Calculated properties

When the aqueous equilibrium [Co(NH3)(H2O)5]²⁺ + NH3 ⇌ [Co(NH3)2(H2O)4]²⁺ + H2O is calculated with PBE0-D3(BJ)/SMD//B3LYP-D4 with 12 explicit outer waters (remark: the same calculation in ωB97M-V/SMD missed its lab check; the method's mean absolute error on like measurements is 2.2 log units), the log10 of the association constant at 25 °C is 3.9.
When the aqueous equilibrium [Ir(NH3)3(H2O)3]³⁺ + NH3 ⇌ [Ir(NH3)4(H2O)2]³⁺ + H2O is calculated with r2SCAN-D4/SMD//B3LYP-D4 with 12 explicit outer waters (remark: the same calculation in ωB97M-V/SMD missed its lab check; the method's mean absolute error on like measurements is 1.9 log units), the log10 of the association constant at 25 °C is 9.1.
When the aqueous equilibrium [Fe(H2O)6]³⁺ + C2H4O7P2⁴⁻ ⇌ [Fe(C2H5O7P2)(OH)(H2O)3]⁻ + 2 H2O (ligand, in any protonation state: 1-hydroxyethane-1,1-diphosphonate) is calculated with PBE0-D3(BJ)/SMD//B3LYP-D4 with no outer waters (remark: the same calculation in ωB97M-V/SMD missed its lab check; the method's mean absolute error on like measurements is 8.8 log units), the log10 of the association constant at 25 °C is 57.2.
We ran r2SCAN-D4/SMD//B3LYP-D4 with 12 explicit outer waters on the complexation equilibrium [Ni(H2O)6]²⁺ + H2P2O7²⁻ ⇌ [Ni(H2P2O7)(H2O)5] + H2O in water (ligand, in any protonation state: pyrophosphate) (remark: the same calculation in ωB97M-V/SMD missed its lab check; the method's mean absolute error on like measurements is 1.9 log units) and found that its log10 of the association constant at 25 °C is 6.0.
We ran r2SCAN-D4/SMD//B3LYP-D4 with 12 explicit outer waters on the ligand exchange [Sn(H2O)5]²⁺ + C3H3N2⁻ ⇄ [Sn(C3H4N2)(OH)(H2O)]⁺ + 3 H2O in aqueous medium (ligand, in any protonation state: imidazole) (remark: the same calculation in ωB97M-V/SMD missed its lab check; the method's mean absolute error on like measurements is 1.9 log units) and found that its log10 of the association constant at 25 °C is 15.7.
When the aqueous equilibrium [Fe(CH3N5)(OH)(H2O)4]²⁺ + CH2N5⁻ ⇌ [Fe(CH3N5)2(OH)2(H2O)2]⁺ + H2O (ligand, in any protonation state: 5-aminotetrazolate) is calculated with ωB97M-V/C-PCM//B3LYP-D4 with no outer waters (remark: the same calculation in ωB97M-V/SMD missed its lab check), the log10 of the association constant at 25 °C is 13.2.
We ran ωB97M-V/C-PCM//B3LYP-D4 with no outer waters on the aqueous-phase reaction [Ni(H2O)6]²⁺ + C2H6O2 → [Ni(C2H6O2)(H2O)4]²⁺ + 2 H2O (ligand, in any protonation state: ethylene glycol) (remark: the same calculation in ωB97M-V/SMD missed its lab check) and found that its log10 of the association constant at 25 °C is 1.2.
We ran r2SCAN-D4/SMD//B3LYP-D4 with no outer waters on the ligand substitution [Al(H2O)6]³⁺ + C6H4NO2⁻ → [Al(C6H4NO2)(H2O)4]²⁺ + 2 H2O in water (ligand, in any protonation state: picolinate) (remark: the same calculation in ωB97M-V/SMD missed its lab check; the method's mean absolute error on like measurements is 8.8 log units) and found that its log10 of the association constant at 25 °C is 17.0.
When the aqueous equilibrium [Cu(H2O)4]⁺ + C2H3O2⁻ ⇌ [Cu(C2H3O2)(H2O)] + 3 H2O (ligand, in any protonation state: acetate) is calculated with ωB97M-V/C-PCM//B3LYP-D4 with no outer waters (remark: the same calculation in ωB97M-V/SMD missed its lab check), the log10 of the association constant at 25 °C is 8.7.
We ran LC-ωPBE-D3(BJ)/SMD//B3LYP-D4 with no outer waters on ligand substitution in water (C4H4O6²⁻ + [Co(H2O)6]³⁺ ⇌ [Co(C4H4O6)(H2O)4]⁺ + 2 H2O) (ligand, in any protonation state: L-tartrate) (remark: the same calculation in ωB97M-V/SMD missed its lab check; the method's mean absolute error on like measurements is 8.8 log units) and found that its log10 of the association constant at 25 °C is 28.3.
We ran LC-ωPBE-D3(BJ)/SMD//B3LYP-D4 with no outer waters on the solution-phase equilibrium C2O4²⁻ + [Hg(H2O)6]²⁺ ⇌ [Hg(C2O4)(H2O)3]⁰ + 3 H2O (solvent: water) (ligand, in any protonation state: oxalate) (remark: the same calculation in ωB97M-V/SMD missed its lab check; the method's mean absolute error on like measurements is 8.8 log units) and found that its log10 of the association constant at 25 °C is 15.6.
When the aqueous equilibrium [Y(H2O)8]³⁺ + Cl⁻ ⇌ [YCl(H2O)7]²⁺ + H2O is calculated with ωB97M-V/SMD//B3LYP-D4 with 12 explicit outer waters (remark: this method missed its lab check; the method's mean absolute error on like measurements is 1.8 log units; a species may have a lower form), the log10 of the association constant at 25 °C is -1.0 and the standard-state reaction Gibbs free energy (25 °C) is 5.8 kJ/mol.